Calculated properties

Ir-on-Ir(211) thermal ALD with the Ir(C2H4)2(acac) half-cycle followed by the B2H6 half-cycle, doses: 10 Pa for 2 s then 100 Pa for 10 s, with 5 s purges, acac: acetylacetonate
functional: a mean-field microkinetic model on r2SCAN+rVV10//rev-vdW-DF2 (worse than guessing on published processes)
remark: this model missed its lab check; every site acts as a step edge in the model; the model has no sink for the precursor's carbon, so any that stays limits growth; saturation is unsure, as dense layers rebuild the surface; no growth of Ir, with solid B13C2 favoured; that may be false, as this functional puts deposition too far uphill
net areal density of Ir atoms added per cycle at 100 °C: 0.00 atoms/nm²